Simulation summary

According to PET-OMAD-S (machine-learned potential), Ag3Li4NaS4 (P-43m) has a bulk elastic modulus of 51 GPa.
According to SevenNet-l3i5 (machine-learned potential), MgZnSc2Al2O8 (Imm2) has a bulk elastic modulus of 161 GPa.
According to PET-MAD-S 1.6 (machine-learned potential), N4Nb2TaZr (P3m1) has a bulk elastic modulus of 244 GPa.
At the PBEsol level, ordered In0.5Al0.5P0.5As0.5 (Pmm2) shows a bulk elastic modulus of 70 GPa.
At the PBE level, AlGa2N6Sc3 (C2/m) shows a bulk elastic modulus of 207 GPa.
At the PET-OMAD-S (machine-learned potential) level, CuAu-ordered Ga2AsP (P-4m2) shows a bulk elastic modulus of 72 GPa.
At the PET-OMat-S (machine-learned potential) level, Cu2SSe2SnTeZn (P1) shows a bulk elastic modulus of 55 GPa.
At the PET-MAD-S 1.6+D3(BJ) (machine-learned potential) level, Cl6PbRb4 (R-3c) shows a bulk elastic modulus of 17 GPa.
At the MACE-MPA-0 (machine-learned potential) level, FeGaMnPt (F-43m) shows a bulk elastic modulus of 165 GPa.
At the MACE-MPA-0 (machine-learned potential) level, Ba2Sr2MoRuO8 (Amm2) shows a bulk elastic modulus of 99 GPa.
At the SevenNet-0 (machine-learned potential) level, ordered Cd0.5Zn0.5SnO3 (R3) shows a bulk elastic modulus of 132 GPa.
At the MACE-MPA-0 (machine-learned potential) level, Co2Cu3 (R-3m) shows a bulk elastic modulus of 157 GPa.